Computed values

* amorphous SiO2 with 4.1 OH/nm², Hf(NO3)4 adsorbed on a full inhibitor layer of acetic acid (bound by AcOH + OH* → C2H3O2* + H2O; 3.4 per nm²), less one molecule per cell,, cell footprint 1.45 nm², gas pressure set to 10 Pa: transition-state theory on r2SCAN+rVV10 (remark: not checked against measurements; one patch of a glass that a learned potential made; the slab has a lower form; with estimated vibrations) base-10 logarithm of the equilibrium fractional coverage of the intact adsorbate at 250 °C, without reactions -1.7
* pristine Ru(0001), HfCl4 adsorbed on a full inhibitor layer of methanesulfonic acid (bound by MeSO3H → CH3SO3* + ½ H2; 5.7 per nm²), less one molecule per cell,, cell footprint 1.57 nm², gas pressure set to 10 Pa: transition-state theory on r2SCAN+rVV10 (remark: not checked against measurements; a better pose may have been missed; the inhibitors move aside, over an unknown barrier; with estimated vibrations) base-10 logarithm of the equilibrium fractional coverage of the intact adsorbate at 250 °C, without reactions -0.4
* clean (100) surface of TiN, bis(tert-butylimido)bis(dimethylamido)molybdenum adsorbed on a full inhibitor layer of 3-hexyne (bound by hexyne → C6H9* + ½ H2; 2.8 per nm²), cell footprint 1.78 nm², gas pressure set to 10 Pa: transition-state theory on rev-vdW-DF2//r2SCAN+rVV10 (remark: not checked against measurements; its electronic state is in doubt; with estimated vibrations) base-10 logarithm of the equilibrium fractional coverage of the intact adsorbate at 250 °C, without reactions -10.8
* amorphous Ta2O5 with 4.7 OH/nm², tetrakis(ethylmethylamido)hafnium adsorbed, cell footprint 1.27 nm², gas pressure set to 10 Pa: transition-state theory on rev-vdW-DF2//r2SCAN+rVV10 (remark: not checked against measurements; crowded by its periodic images; one patch of a glass that a learned potential made; the slab has a lower form) base-10 logarithm of the equilibrium fractional coverage of the intact adsorbate at 250 °C, without reactions -2.7
* pristine Cu(111), tetrakis(dimethylamido)hafnium adsorbed on a full inhibitor layer of ethanethiol (bound by EtSH → C2H5S* + ½ H2; 6.1 per nm²), less one molecule per cell,, cell footprint 1.48 nm², gas pressure set to 10 Pa: transition-state theory on r2SCAN+rVV10 (remark: not checked against measurements; with estimated vibrations) base-10 logarithm of the equilibrium fractional coverage of the intact adsorbate at 250 °C, without reactions -8.6
* amorphous WO3 slab with a surface OH density of 4.1 per nm², modeling the native oxide on tungsten, (dimethylamino)trimethylsilane adsorbed, cell footprint 1.46 nm², gas pressure set to 10 Pa: transition-state theory on optB88-vdW//r2SCAN+rVV10 (remark: not checked against measurements; one patch of a glass that a learned potential made) base-10 logarithm of the equilibrium fractional coverage of the intact adsorbate at 250 °C, without reactions -7.0
* OH-covered wurtzite CoO(0001) (5.7 bridging OH/nm²) as a model for the native oxide on Co, HfCl4 adsorbed on a full inhibitor layer of aniline (bound by aniline + OH* → C6H6N* + H2O; 3.6 per nm²), cell footprint 1.40 nm², gas pressure set to 10 Pa: transition-state theory on HSE06-D3(BJ)//r2SCAN+rVV10 (remark: not checked against measurements; with estimated vibrations) base-10 logarithm of the equilibrium fractional coverage of the intact adsorbate at 250 °C, without reactions 0.0
* amorphous Al2O3 with 7.2 OH/nm², isopropoxodimethylaluminium adsorbed on a full inhibitor layer of aniline (bound by aniline + OH* → C6H6N* + H2O; 4.5 per nm²), less one molecule per cell,, cell footprint 1.11 nm², gas pressure set to 10 Pa: transition-state theory on optB88-vdW//r2SCAN+rVV10 (remark: not checked against measurements; one patch of a glass that a learned potential made; the slab has a lower form; with estimated vibrations) base-10 logarithm of the equilibrium fractional coverage of the intact adsorbate at 250 °C, without reactions -8.5
* pristine Mo(110), tricarbonyl(trimethylenemethane)ruthenium adsorbed on a full inhibitor layer of 3-hexyne (bound by hexyne → C6H9* + ½ H2; 3.3 per nm²), less one molecule per cell,, cell footprint 1.54 nm², gas pressure set to 10 Pa: transition-state theory on r2SCAN+rVV10 (remark: not checked against measurements; with estimated vibrations) base-10 logarithm of the equilibrium fractional coverage of the intact adsorbate at 250 °C, without reactions 0.0
* bare W(110), triethylaluminium adsorbed on a full inhibitor layer of (dimethylamino)trimethylsilane (bound by SiMe3(NMe2) → SiC5H14N* + ½ H2; 2.0 per nm²), less one molecule per cell,, 1.48 nm² cell, gas at 10 Pa: transition-state theory on optB88-vdW//r2SCAN+rVV10 (remark: not checked against measurements; with estimated vibrations) base-10 logarithm of the equilibrium fractional coverage of the intact adsorbate at 250 °C, without reactions 0.0
* clean p(2×2)-reconstructed Ge(100) surface with asymmetric dimers, PH3 adsorbed, cell footprint 1.28 nm², gas pressure set to 10 Pa: transition-state theory on optB88-vdW//r2SCAN+rVV10 (remark: not checked against measurements) base-10 logarithm of the equilibrium fractional coverage of the intact adsorbate at 250 °C, without reactions -3.7
* amorphous HfO2 with 6.7 OH/nm², dichlorobis(cyclopentadienyl)hafnium adsorbed on a full inhibitor layer of aniline (bound by aniline + OH* → C6H6N* + H2O; 4.2 per nm²), cell footprint 1.19 nm², gas pressure set to 10 Pa: transition-state theory on HSE06-D3(BJ)//r2SCAN+rVV10 (remark: not checked against measurements; one patch of a glass that a learned potential made; with estimated vibrations) base-10 logarithm of the equilibrium fractional coverage of the intact adsorbate at 250 °C, without reactions -7.1
* native copper oxide modeled as Cu2O(100) with 5.6 bridging OH nm⁻², tetrakis(dimethylamido)hafnium adsorbed on a full inhibitor layer of ethanol (bound by EtOH + OH* → C2H5O* + H2O; 5.6 per nm²), cell footprint 1.43 nm², gas pressure set to 10 Pa: transition-state theory on optB88-vdW//r2SCAN+rVV10 (remark: not checked against measurements; with estimated vibrations) base-10 logarithm of the equilibrium fractional coverage of the intact adsorbate at 250 °C, without reactions -8.5
* amorphous Si3N4 with 4.3 NH2 and 4.3 NH per 100 Å² of surface, tricarbonyl(trimethylenemethane)ruthenium adsorbed on a full inhibitor layer of trichloro(propyl)silane (bound by Si(nPr)Cl3 + H* → SiC3H7Cl2* + HCl; 2.6 per nm²), cell footprint 1.16 nm², gas pressure set to 10 Pa: transition-state theory on HSE06-D3(BJ)//r2SCAN+rVV10 (remark: not checked against measurements; one patch of a glass that a learned potential made; the slab has a lower form; with estimated vibrations) base-10 logarithm of the equilibrium fractional coverage of the intact adsorbate at 250 °C, without reactions -8.3
* bare (001) face of TiSi2 in the C54 structure (Strukturbericht notation), MoO2Cl2 adsorbed on a full inhibitor layer of butanethiol (bound by BuSH → C4H9S* + H*; 5.1 per nm²), cell footprint 1.57 nm², gas pressure set to 10 Pa: transition-state theory on r2SCAN+rVV10 (remark: not checked against measurements; the slab has a lower form; with estimated vibrations) base-10 logarithm of the equilibrium fractional coverage of the intact adsorbate at 400 °C, without reactions -8.2
* amorphous TiO2 with 4.1 OH/nm², tetrakis(dimethylamido)titanium adsorbed on a full inhibitor layer of aniline (bound by aniline + OH* → C6H6N* + H2O; 2.7 per nm²), less one molecule per cell,, cell footprint 1.46 nm², gas pressure set to 10 Pa: transition-state theory on r2SCAN+rVV10 (remark: not checked against measurements; one patch of a glass that a learned potential made; with estimated vibrations) base-10 logarithm of the equilibrium fractional coverage of the intact adsorbate at 250 °C, without reactions -2.5